DFT results

Si (No. 227), twinned slab bounded by two (111) twin boundaries three interplanar spacings apart, both faces together, repeated every 57 Å; r2SCAN (remark: not checked against measurements; a shift away from the gap comes only from the repetition); calculated decrease in band gap 0.014 eV; ΔEv relative to the perfect crystal 0.044 eV; conduction band offset relative to the perfect crystal (positive upward) 0.030 eV
GaAs (No. 216), (111) ISF, under 3% compressive strain along the plane's normal, counting the work against that constant stress, repeated every 44 Å; r2SCAN (remark: not checked against measurements; a shift away from the gap comes only from the repetition); calculated decrease in band gap 0.101 eV; ΔEv relative to the perfect crystal -0.009 eV; conduction band offset relative to the perfect crystal (positive upward) -0.111 eV
BAs (No. 216), twinned slab bounded by two (111) twin boundaries three interplanar spacings apart, both faces together, repeated every 50 Å; HSE06 on r²SCAN geometries (remark: not checked against measurements; a shift away from the gap comes only from the repetition); calculated decrease in band gap -0.008 eV; ΔEv relative to the perfect crystal 0.035 eV; conduction band offset relative to the perfect crystal (positive upward) 0.043 eV
SiC (No. 186), inversion boundary (IDB* model) with (11-20) boundary plane, repeated every 29 Å; HSE06 on r²SCAN geometries (remark: not checked against measurements; a shift away from the gap comes only from the repetition); calculated decrease in band gap -0.020 eV; ΔEv relative to the perfect crystal 0.016 eV; conduction band offset relative to the perfect crystal (positive upward) 0.036 eV
ZnSe (No. 216), (111) ISF, under 2% compressive biaxial strain in the plane, repeated every 46 Å; HSE06 on r²SCAN geometries (remark: not checked against measurements; a shift away from the gap comes only from the repetition); calculated decrease in band gap -0.001 eV; ΔEv relative to the perfect crystal 0.006 eV; conduction band offset relative to the perfect crystal (positive upward) 0.007 eV
ZnTe (No. 216), (111) ISF, under 2% tensile biaxial strain in the plane, repeated every 49 Å; TASK on r²SCAN geometries (remark: not checked against measurements; a shift away from the gap comes only from the repetition); calculated decrease in band gap -0.016 eV; ΔEv relative to the perfect crystal -0.007 eV; conduction band offset relative to the perfect crystal (positive upward) 0.009 eV
AlN (No. 216), hexagonal stacking inclusion, four layers thick, on (111), both faces together, repeated every 55 Å; HSE06 on r²SCAN geometries (remark: not checked against measurements); calculated decrease in band gap 0.414 eV; ΔEv relative to the perfect crystal 0.294 eV; conduction band offset relative to the perfect crystal (positive upward) -0.121 eV; calculated reference band gap, defect-free bulk 4.544 eV
AlAs (No. 216), (111) ISF, under 3% tensile strain along the plane's normal, counting the work against that constant stress, repeated every 47 Å; TASK on r²SCAN geometries (remark: not checked against measurements; a shift away from the gap comes only from the repetition); calculated decrease in band gap -0.019 eV; ΔEv relative to the perfect crystal 0.019 eV; conduction band offset relative to the perfect crystal (positive upward) 0.038 eV